HSE06 on r²SCAN geometries gives migration of the Cu interstitial in HfC (Fm3̄m) (remark: not checked against measurements; a hybrid on so coarse a k-mesh is unreliable in a metal) a migration barrier (in all three dimensions) of 1.57 eV.
RPBE predicts that an Al interstitial (Alᵢ) in IrAl₃ (P6₃/mmc) (remark: the same calculation in r2SCAN missed its lab check on diffusion in compounds; may depend on the cell's size; may not be converged with the cell's size; the crystal distorts easily, so it may depend on the cell) has a migration barrier (in the basal plane) of 0.90 eV, a migration barrier counted from the lowest metastable state on its path (in the basal plane) of 0.54 eV, a migration barrier (along c) of 1.57 eV and a migration barrier counted from the lowest metastable state on its path (along c) of 1.21 eV.
RPBE gives migration of the C interstitial in Nb (path: the lowest for long-range travel) (remark: an unconfirmed saddle) a migration barrier of 1.35 eV.
DFT-PBEsol gives Cl migration by the interstitial mechanism in 4H-SiC (P63mc) (path: the lowest for long-range travel within one plane, charge +1) (remark: not checked against measurements) a migration barrier of 1.83 eV, a migration volume (positive if pressure raises the barrier) of 2.1 Å³, a slope of the migration barrier with tensile biaxial strain in the (001) plane of -313 meV/%, a slope of the migration barrier with tensile strain under uniaxial stress along [100] (minimum over orientations) of -182 meV/% and a slope of the migration barrier with tensile strain under uniaxial stress along [100] (maximum over orientations) of -4 meV/%.
DFT-r2SCAN predicts that migration of the Ag interstitial in AlN (path: the lowest for long-range travel within one plane, charge +1) (remark: not checked against measurements) has a migration barrier of 0.97 eV, a migration volume (positive if pressure raises the barrier) of 2.4 Å³, a slope of the migration barrier with tensile biaxial strain in the (001) plane of -66 meV/%, a slope of the migration barrier with tensile strain under uniaxial stress along [100] (minimum over orientations) of -26 meV/% and a slope of the migration barrier with tensile strain under uniaxial stress along [100] (maximum over orientations) of -18 meV/%.
DFT-r2SCAN gives the Hf vacancy on the Hf/Si-terminated (110) surface of FeB-type HfSi (unreconstructed surface) (remark: this method missed its lab check on pure metals' adatoms; another, rearranged cut of this plane is lower; this ideal face wouldn't be stable in equilibrium) a migration barrier (along [001]) of 3.80 eV.
DFT-HSE06 predicts that migration of the In interstitial in anatase (TiO₂) (path: the lowest for long-range travel, charge +3) (remark: not checked against measurements) has a migration barrier of 0.97 eV, a migration volume (positive if pressure raises the barrier) of -6.1 Å³, a slope of the migration barrier with tensile biaxial strain in the (001) plane of 90 meV/%, a slope of the migration barrier with tensile strain under uniaxial stress along [100] (minimum over orientations) of -92 meV/% and a slope of the migration barrier with tensile strain under uniaxial stress along [100] (maximum over orientations) of 164 meV/%.
DFT-PBEsol predicts that the Al vacancy on the Al/Au-terminated (101̄) surface of P21/m AuAl (ideally cleaved surface, lowest-energy termination, cell angle β = 92°) (remark: the same calculation in r2SCAN missed its lab check on pure metals' adatoms; a lower path may exist; a lower form of the defect may exist; may depend on the cell's size; this ideal face wouldn't be stable in equilibrium) has a migration barrier (along [010]) of 0.32 eV, an activation energy of diffusion, formation plus migration (along [010], stoichiometric crystal at 300 °C) of 1.15 eV, a migration barrier (across [010]) of 1.13 eV and an activation energy of diffusion, formation plus migration (across [010], stoichiometric crystal at 300 °C) of 1.96 eV.
RPBE gives the Mo vacancy on Al-terminated C2/m Al8Mo3(100) (ideally cleaved surface, lowest-energy termination, cell angle β = 101°) (remark: the same calculation in r2SCAN missed its lab check on pure metals' adatoms; a lower path may exist; uses lower magnetic states in which it wasn't relaxed) a migration barrier (along [0-10]) of 2.16 eV and an activation energy of diffusion, formation plus migration (along [0-10], stoichiometric crystal at 300 °C) of 2.65 eV.
PBEsol on r²SCAN geometries gives W migration by the interstitial mechanism in TiC (Fm-3m) (remark: not checked against measurements; a lower, disordered structure isn't counted) a migration barrier (in all three dimensions) of 1.87 eV, a solution energy at the highest saddle (against bulk W) of 10.89 eV, an energy of the true interstitial above the lowest form, where it takes a host atom's site of 1.59 eV and a migration barrier as a true interstitial, never resting on a host atom's site of 0.96 eV.
RPBE on r²SCAN geometries gives vacancy-mediated Ag diffusion in AlRu (Pm3̄m) (on the Ru sublattice, in a pair with one Ru vacancy) (remark: not checked against measurements; an upper bound; activation energies built on it missed their lab check) a migration barrier (in all three dimensions) of 2.23 eV and a top of the highest hop in which the guest moves (above the lowest guest-vacancy pair) of 1.51 eV.
HSE06 on r²SCAN geometries predicts that migration of the Co interstitial in V₂N (P3̄1m) (remark: not checked against measurements; a hybrid on so coarse a k-mesh is unreliable in a metal) has a migration barrier (within the (001) plane) of 1.65 eV.
DFT-PBEsol predicts that migration of the F interstitial in NiSi₂ (Fm3̄m) (path: the lowest for long-range travel) (remark: not checked against measurements) has a migration barrier of 1.19 eV, a migration volume (positive if pressure raises the barrier) of 7.5 Å³, a slope of the migration barrier with tensile biaxial strain in the (001) plane (minimum over orientations) of -108 meV/%, a slope of the migration barrier with tensile biaxial strain in the (001) plane (maximum over orientations) of -10 meV/%, a slope of the migration barrier with tensile strain under uniaxial stress along [100] (minimum over orientations) of -32 meV/% and a slope of the migration barrier with tensile strain under uniaxial stress along [100] (maximum over orientations) of 25 meV/%.
DFT-r2SCAN predicts that vacancy-mediated Si diffusion in ScAl₃ (Pm3̄m) (on the Al sublattice, in a pair with one Al vacancy) (remark: not checked against measurements; activation energies built on it missed their lab check) has a migration barrier (in all three dimensions) of 1.19 eV and a top of the highest hop in which the guest moves (above the lowest guest-vacancy pair) of 1.05 eV.
DFT-r2SCAN gives the Cu adatom on Al-terminated D513 Cu2Al3(0001) (surface atoms displaced to the lowest-energy structure found in the as-cut cell) (remark: this method missed its lab check on pure metals' adatoms; this form of the face wouldn't be stable in equilibrium) a migration barrier of 1.24 eV.
DFT-r2SCAN predicts that Ag migration by the interstitial mechanism in Ti5Si3 (P63/mcm) (remark: not checked against measurements) has a migration barrier (along [001]) of 0.17 eV, a migration barrier (in all three dimensions) of 3.25 eV, a solution energy at the highest saddle (against bulk Ag) of 2.75 eV, an energy of the true interstitial above the lowest form, where it takes a host atom's site of 0.08 eV and a migration barrier as a true interstitial, never resting on a host atom's site of 0.09 eV.
PBEsol on r²SCAN geometries predicts that migration of the Ag interstitial in TaSi₂ (P6₂22) (remark: not checked against measurements) has a migration barrier (in all three dimensions) of 0.83 eV and a solution energy at the highest saddle (against bulk Ag) of 6.23 eV.
RPBE on r²SCAN geometries gives W vacancy (Va_W) diffusion in W (Pm3̄n) (diffusion of the material's own atoms) (remark: not checked against measurements) a migration barrier (in all three dimensions) of 2.77 eV.
DFT-r2SCAN predicts that vacancy-mediated Ru diffusion in ZrC (Fm3̄m) (on the Zr sublattice, in a pair with one Zr vacancy) (remark: not checked against measurements; a lower resting form isn't counted; a lower path may be missing; activation energies built on it missed their lab check) has a migration barrier (in all three dimensions) of 4.00 eV and a top of the highest hop in which the guest moves (above the lowest guest-vacancy pair) of 3.83 eV.
DFT-r2SCAN gives a vacant Si site (VSi) in ZrSi (Cmcm) (remark: this method missed its lab check on diffusion in compounds) a migration barrier (along a) of 3.90 eV, an activation energy of diffusion, formation plus migration (along a, stoichiometric crystal at 300 °C) of 6.18 eV, a migration barrier (along c) of 0.80 eV and an activation energy of diffusion, formation plus migration (along c, stoichiometric crystal at 300 °C) of 3.07 eV.
optB86b-vdW on r²SCAN geometries predicts that migration of the Au interstitial in TiN (Fm3̄m) (remark: not checked against measurements) has a migration barrier (in all three dimensions) of 1.61 eV, a solution energy at the highest saddle (against bulk Au) of 13.55 eV, an energy of the true interstitial above the lowest form, where it takes a host atom's site of 1.37 eV and a migration barrier as a true interstitial, never resting on a host atom's site of 0.24 eV.
RPBE gives Al on Cu's site paired with one Cu vacancy in AlCu₃ (Pmmn) (in the setting with a < b) (remark: the same calculation in r2SCAN missed its lab check on diffusion in compounds; a lower path may exist) a migration barrier (along c) of 0.74 eV, an activation energy of diffusion, formation plus migration (along c, stoichiometric crystal at 300 °C) of 1.90 eV and a migration barrier counted from the lowest metastable state on its path (along c) of 0.67 eV.
RPBE on r²SCAN geometries predicts that vacancy-mediated Al diffusion in MoC (P6̄m2) (on the Mo sublattice, in a pair with one Mo vacancy) (remark: not checked against measurements; activation energies built on it missed their lab check) has a migration barrier (within the (001) plane) of 2.52 eV, a upper bound on the migration barrier (in all three dimensions) of 3.27 eV and a top of the highest hop in which the guest moves (above the lowest guest-vacancy pair) of 0.97 eV.
RPBE gives a vacant Ca site (VCa) in CaSi (Cmcm) (remark: the same calculation in r2SCAN missed its lab check on diffusion in compounds) a migration barrier (along a) of 1.17 eV, an activation energy of diffusion, formation plus migration (along a, stoichiometric crystal at 300 °C) of 2.40 eV, a migration barrier (along b) of 1.17 eV, an activation energy of diffusion, formation plus migration (along b, stoichiometric crystal at 300 °C) of 2.40 eV, a migration barrier (along c) of 1.11 eV and an activation energy of diffusion, formation plus migration (along c, stoichiometric crystal at 300 °C) of 2.34 eV.